Zr4Zn2In5 [P2/m], Hg_{Zn} defect, x_Hg = 16.7% / r²SCAN / lattice parameter along the a axis 7.506 angstrom / b 3.207 angstrom / unit-cell edge length c 9.653 angstrom / ⟨dNN⟩ (dopant site, 11-fold coordination) 2.972 angstrom / atomic volume change ΔΩ/Ω0 0.977 %
Nb3TiC2Sn2 [P3m1], Al_{Sn} defect (next to 6 Nb and 6 Sn), on 1 of 8 sublattice sites / r²SCAN / ΔE_sub -0.41 eV
Au5BiS4 (100) [P-1], film 12.1 angstroms in thickness / GGA-PBEsol / electron affinity 4.68 eV
V4Cr (10-11) [R-3m], film 6.9 angstroms in thickness / DFT-LDA (remark: doubtful: it includes the strain energy of another functional's geometry) / surface energy γ 3.27 J/m^2
Ag2Te3 (001) [Immm], film 5.0 angstroms in thickness / PET-MAD-S 1.6 (machine-learned potential) / surface energy γ 0.21 J/m^2
neptunium monoantimonide (001) [Fm-3m], film 9.2 angstroms in thickness / r²SCAN / theoretical bandgap energy 0.00 eV
Sr2CaWN4 [Pmn21], neutral N vacancy (site 1 of 3), 32-atom cell / HSE / theoretical largest energy gap near the Fermi level 1.524 eV / theoretical gap between the highest occupied and lowest unoccupied levels 0.934 eV / cell spin magnetic moment 1 μB
CaMgSbI, sheet / HSE / electron affinity 3.47 eV
ordered In0.5Ga0.5O (11-20) [R-3m], film 9.0 angstroms in thickness / r²SCAN / mean nearest-neighbour distance 2.004 angstrom / height difference between the highest and lowest nuclei in the film 7.635 angstrom / separation of the closest pair of atoms 1.842 angstrom
škáchaite (CaCoC2O6), Ca_{Co}^{0} defect, simulation box of 40 atoms / r²SCAN / theoretical largest energy gap near the Fermi level 1.666 eV / theoretical gap between the highest occupied and lowest unoccupied levels 1.666 eV
Sn3GeSi10 [R3m], v_{Sn}^{0} defect (site 1 of 3), simulation box of 42 atoms / TM / theoretical gap between the highest occupied and lowest unoccupied levels 0.000 eV
ScPtGe [Pnma] / r²SCAN / electronic DOS in a window of about ±0.4 eV centered on the Fermi energy 0.381 states/eV per atom
Sc6GeSe2S3 [C2/m] / HSE (remark: doubtful: it includes the strain energy of another functional's geometry) / heat of formation -1.80 eV/atom
Y3CuAl3Ge2 [P-62m] / r²SCAN (remark: doubtful: it includes the strain energy of another functional's geometry) / heat of formation -0.74 eV/atom
FeIr4Rh3 (010) [C2/m], film 4.0 angstroms in thickness / PBEsol+DMFT / max. long-lived d moment (PM state) 2.639 μB / largest instantaneous d-electron local moment 2.861 μB
YRh2Ga2 (100) [P4/nmm], film 4.2 angstroms in thickness / DFT-LDA / theoretical bandgap energy 0.00 eV
Hf2ZrVS8 [P2/m], Cl_{S} defect (next to 2 Hf and 1 V), on 1 of 16 sublattice sites / vdW-DF-cx (remark: doubtful: it includes the strain energy of another functional's geometry) / ΔE_sub -0.85 eV
Sc5AsSe5 [C2/m], (010) surface, 8.1 Å film / DFT-LDA / electronic DOS in a window of about ±0.2 eV centered on the Fermi energy 0.346 states/eV per atom
La8PdSn2 (001) [C2/m], film 12.9 angstroms in thickness / PET-OMat-S (machine-learned potential) / surface energy γ 0.76 J/m^2
YPtAs [P6_3/mmc], As_{Pt}^{0} defect, simulation box of 36 atoms / r²SCAN / average outward displacement of the defect's nearest neighbors 0.197 angstrom / largest displacement of a host atom 0.202 angstrom
RuIr2Co (100) [I4/mmm], film 7.5 angstroms in thickness / MACE-MPA-0 (machine-learned potential) / surface energy γ 2.69 J/m^2
CsKO [C2/m] / r²SCAN (remark: doubtful: it relaxed to a cell whose proportions differ from the given one's by over 8%) / me* 0.41 m_e
thortveitite-type manganese(II) diarsenate (110), film 5.2 angstroms in thickness / HSE (remark: not the ground state) / electron affinity 3.83 eV
Au4Si (110) [C222_1], film 14.0 angstroms in thickness / mBEEF / WF 5.19 eV
CoPt2Ni9 [P-3m1] / EAM (force field) / VRH shear modulus G 74.10 GPa / Young's modulus (Voigt–Reuss–Hill average) 198.0 GPa / frequency of the highest optical mode at Γ in the computed cell 306.6 cm⁻¹ / ΔE_mix vs. Pm-3m PtNi3 and Pm-3m CoNi3 -3.733 meV atom⁻¹ / Poisson's ratio (Hill) 0.336 / vL (polycrystal) 4.995 km/s
cobalt monosilicide (100) [P2_1/c], film 7.6 angstroms in thickness / DFT-LDA / WF 5.04 eV [measured: CoSi (P213): work function 4.87 eV (polycrystal)]
Fe2Co2PtNi [P-3m1] / GGA-PBEsol / frequency of the lowest Γ-point optical mode (negative values denote imaginary frequencies) 73.54 cm⁻¹
Pt9ZnIn2 [P4/mmm], Ag_{Pt} defect (site 1 of 4), on 1 of 18 sublattice sites / r²SCAN / electronic DOS in a window of about ±0.4 eV centered on the Fermi energy 0.662 states/eV per atom
MgZn2N2 (10-11) [P-3m1], film 5.1 angstroms in thickness / r2SCAN+D3(BJ) / ionisation energy 3.72 eV
KYIn2I6 [R3], Y_{In}^{0} defect (site 1 of 2), simulation box of 30 atoms / WC / cell spin magnetic moment 2 μB / maximum spin magnetic moment on a single atom 0.484 μB
W2B3 (100) [Imm2], film 9.1 angstroms in thickness / PET-OMAD-S (machine-learned potential) / surface energy γ 3.48 J/m^2
double perovskite LiLa2MoO6 / r²SCAN / maximum spin magnetic moment on a single atom 0.556 μB